Tl3SbS3 [No. 160], under uniaxial strain of +2.25% in the [11-20] direction, other dimensions fixed | r²SCAN | min. optical phonon freq. at Γ (imag. as negative): 28.17 cm-1 | mean electronic dielectric constant ε_∞: 7.970 | polarization-averaged long-wavelength refractive index: 2.823
ZnSiP2 [P3m1] | r²SCAN | volume per atom: 19.1 Å³/atom
MnFeNi2 [No. 47] | GGA-PBEsol (remark: not the ground state) | electronic density of states near the Fermi level (within about 0.2 eV): 1.258 states/eV per atom | average Fermi velocity: 2.236 10⁵ m/s | electron spin polarization in an energy window around E_F: 39.14 % | largest atomic spin magnetic moment: 2.280 Bohr magnetons
CaAl2ZrO6 [P4/mmm] | GGA-PBEsol (remark: without LO-TO splitting) | highest-frequency Γ mode without LO–TO splitting: 826 cm-1
BiVC2 [No. 160] | PBE+D3(BJ) | cell parameter a: 3.350 angstrom | cell parameter along the c axis: 20.34 angstrom | density: 7.154 g/cc | mean distance to the closest neighbouring atom: 2.016 angstrom
Ba3Co2Si4O14 [C2] | PBE+U | cell parameter a: 14.87 angstrom | cell parameter along the b axis: 8.035 angstrom | cell parameter along the c axis: 5.318 angstrom | β angle of the conventional unit cell: 93.80 degrees
Hf3Zr3N4O6 [No. 8], under uniaxial strain of +3% in the [010] direction, other dimensions fixed | r²SCAN | electron effective mass m*: 1.01 m₀
SiGe [No. 8] | WC | theoretical band gap: 0.44 eV; vs observed: Si0.5Ge0.5 (alloy, amorphous): optical gap = 1.43 eV (film, hydrogenated a-Si,Ge:H, about 50 at.% Ge, magnetron sputtered, Tauc plot)
cubic lead zirconium oxide | PBE+rVV10L | min. optical phonon freq. at Γ (imag. as negative): -123.8 cm-1
WMo3N4 [No. 12] | PET-MAD-S 1.6 (machine-learned potential) | volume per atom: 10.0 Å³/atom
Ga2NP [No. 156] | WC | electronic density of states near the Fermi level (within about 0.2 eV): 0.082 states/eV per atom
Be2Mn [P63/mmc], +1.6% biaxial strain in the (0001) plane, other dimensions held | GGA-PBEsol | electronic density of states near the Fermi level (within about 0.4 eV): 0.660 states/eV per atom | total energy per atom referenced to zero strain: 6.147 meV/atom | mean in-plane stress (negative in compression): 7.565 GPa
CoZnTe2 [No. 164] | AM05 | volume per atom: 19.5 Å³/atom
Ta3Nb4N7 [No. 139], I4/mmm-ordered, unlike-pair fraction 19% | PET-OMat-S (machine-learned potential) | E_rel (reference: I4/mmm ordering, 57% unlike pairs): 18.78 meV/atom
Mo4S7Se [No. 156] | optB88-vdW | electron effective mass m*: 0.65 m₀
Mn2Fe2N [No. 65], under uniaxial strain of -0.75% in the [001] direction | GGA-PBEsol | electronic density of states near the Fermi level (within about 0.2 eV): 1.192 states/eV per atom | electron spin polarization in an energy window around E_F: 1.90 % | largest atomic spin magnetic moment: 1.806 Bohr magnetons | total energy per atom referenced to zero strain: 0.322 meV/atom | stress along the uniaxial loading direction (positive for tension): -1.416 GPa
Cd2SSe [P3m1] | r²SCAN | elastic stiffness coefficient c33: 88.05 GPa | elastic stiffness coefficient c44: 13.36 GPa | polycrystalline Poisson's ratio ν (Hill average): 0.372 | longitudinal sound velocity v_l (polycrystalline): 3.868 km s⁻¹ | v_t (polycrystal): 1.748 km s⁻¹ | Debye characteristic temperature from elastic data: 195.2 K
dibarium stannate [No. 62] | r²SCAN | heat of formation: -2.46 eV atom⁻¹
ScInN2 [Pm] | SCAN | hole conductivity effective mass (directional harmonic mean): 0.619 m₀
Lu2CoIn3 [No. 194], under uniaxial strain of -1.2% in the [0001] direction | GGA-PBEsol | average transverse strain: 0.294 %
NaLaSn2O6 [No. 12] | GGA-PBE (remark: doubtful) | hole conductivity effective mass (directional harmonic mean): 3.106 m₀
Mg2Zn3O5 [No. 44], +3% biaxial strain parallel to (010) | GGA-PBEsol | volume per atom: 12.3 Å³/atom
Li2GeMoS6 [R-3] | PET-MAD-S 1.6 (machine-learned potential) | bulk elastic modulus: 58 GPa
TaNbC2 [No. 25], lattice fixed to that of TaNbN2 | GGA-PBE | electronic density of states near the Fermi level (within about 0.2 eV): 0.712 states/eV per atom | average Fermi velocity: 3.980 10⁵ m/s
Ni6InPb [Pmm2] | GGA-PBE | volume per atom: 13.3 Å³/atom
SnGeSe4 [No. 164] | PBE+D3(BJ) (remark: without LO-TO splitting) | highest-frequency Γ mode without LO–TO splitting: 271 cm-1
rock salt strontium monotelluride [No. 225], -1.6% biaxial strain parallel to (001) | GGA-PBEsol | min. optical phonon freq. at Γ (imag. as negative): 114.7 cm-1
ZnSc2O4 [Fd-3m] | GGA-PBEsol | electron effective mass m*: 0.43 m₀
Pb6S3SeTe2 [P2/m], -1.5% biaxial strain in the (001) plane | PET-OMat-S (machine-learned potential) | total energy per atom referenced to zero strain: 2.424 meV/atom | mean in-plane stress (negative in compression): -0.839 GPa
K5Cl4Br [No. 166] | GGA-PBE | heat of formation: -2.00 eV atom⁻¹
GaAlBP3 [P3m1] | WC | hole conductivity effective mass (directional harmonic mean): 0.273 m₀
SnSi4C5 [No. 44] | GFN1-xTB (tight binding) (remark: without LO-TO splitting) | highest-frequency Γ mode without LO–TO splitting: 871 cm-1